Computed values

| compound | symmetry | system | theory | remark | result | experiment |
|---|---|---|---|---|---|---|
| La₄MnOS₆ | #186 | neutral v_S (3-fold site), 24 atoms per supercell | HSE | not the ground state | computed largest eigenvalue gap in the neighborhood of the Fermi level 1.939 eV; computed ε(lowest unoccupied) − ε(highest occupied) 0.479 eV; M_tot per cell 10 Bohr magnetons; maximum site-projected spin moment 4.474 Bohr magnetons | - |
| As₂BGa | #156 | N_As (site 3 of 6), 1 in every 24 substituted | HSE | doubtful | computed largest eigenvalue gap in the neighborhood of the Fermi level 0.555 eV | - |
| I₆KRbSr₂ | #146 | Te_I (site 1 of 2), 1 in every 18 substituted | HSE | - | computed largest eigenvalue gap in the neighborhood of the Fermi level 2.716 eV; computed ε(lowest unoccupied) − ε(highest occupied) 1.365 eV; M_tot per cell 1 Bohr magnetons; maximum site-projected spin moment 0.711 Bohr magnetons | - |
| CoNi₂Rb₂S₄ | #69 | neutral Ni_Co, 36 atoms per supercell | HSE | - | computed largest eigenvalue gap in the neighborhood of the Fermi level 2.224 eV; computed ε(lowest unoccupied) − ε(highest occupied) 2.224 eV; M_tot per cell 3 Bohr magnetons; maximum site-projected spin moment 1.075 Bohr magnetons | - |
| rhombohedral BFO | - | Zr_Fe, 1 in every 8 substituted | HSE | - | computed largest eigenvalue gap in the neighborhood of the Fermi level 1.434 eV; computed ε(lowest unoccupied) − ε(highest occupied) 0.835 eV; M_tot per cell 4 Bohr magnetons; maximum site-projected spin moment 4.086 Bohr magnetons | - |
| Be₃Te₄Zn | #215 | B_Be, 8.33% B substitution | r²SCAN | doubtful: the cells may be in different spin or electronic states, so their differences needn't come from the stated change | computed largest eigenvalue gap in the neighborhood of the Fermi level 1.466 eV; computed ε(lowest unoccupied) − ε(highest occupied) 0.018 eV | - |
| nickel aluminum oxide | #74 | - | DSH | - | computed largest eigenvalue gap in the neighborhood of the Fermi level 6.575 eV; computed ε(lowest unoccupied) − ε(highest occupied) 6.575 eV; maximum site-projected spin moment 1.784 Bohr magnetons | NiAl2O4 (spinel, Fd-3m): optical gap = 3.34 eV (ceramic, 298 K, direct-transition plot, UV-Vis absorption) |
| copper(I) tetracyanoborate | #215 | Se_N, 25% Se substitution | DFT-LDA | doubtful: the cells may differ in a second way, such as a distortion that only some of them made, so their differences needn't come from the stated change | computed largest eigenvalue gap in the neighborhood of the Fermi level 2.017 eV; computed ε(lowest unoccupied) − ε(highest occupied) 0.000 eV | - |